[DFT-PBEsol] AuSbO2 (R-3m), at 5 GPa: calculated energy band gap = 0.00 eV